DFT results

Crystal	Symmetry	Case	Theory	Remark	Result
BiSeBr	Pnma	on the lattice of BiSBr	r2SCAN+D3(BJ)	-	avg. NN distance r_NN 2.834 angstrom; avg. NN distance at the Se site (3 neighbors) 2.781 angstrom
Mg7Li	P-6m2, hexagonal	-	DFT-PBEsol	-	near-Fermi-level density of states (DOS, window half-width ≈ 0.2 eV) 0.368 states/eV per atom
GaInAs2	C2, monoclinic	atomic ordering with C2 symmetry	DFT-PBE	-	unit cell dimension a 13.31 angstrom; b-axis length 5.957 angstrom; c 8.466 angstrom; ρ_calc 5.225 g/cm^3; avg. NN distance r_NN 2.539 angstrom; interaxial angle β in the conventional cell 108.2 °
rock-salt indium monoselenide	Fm-3m, cubic	-	DFT-r2SCAN	doubtful: it includes the strain energy of another functional's geometry	relative total energy (R3m phase taken as zero) 126.7 meV atom⁻¹
AlGa3O6	Cm	-	DFT-PBE	-	m_e* 0.26 m₀
Al4As3P	P-43m	-	DFT-PBE	-	formation enthalpy -0.52 eV/atom
Nb2TaHfN4	P3m1, trigonal	P3m1-type order, 10% pairs of dissimilar atoms	PBE+rVV10L	doubtful: it includes the strain energy of another functional's geometry	total energy minus that of the P-6m2 configuration in which 40% of pairs are unlike 1.668 meV atom⁻¹
mu-Co7Nb6	R-3m, rhombohedral	biaxially strained by +3% in the (0001) plane	PET-OMat-S (machine-learned potential)	-	strain energy E_s 24.96 meV atom⁻¹; mean in-plane stress (negative in compression) 8.925 GPa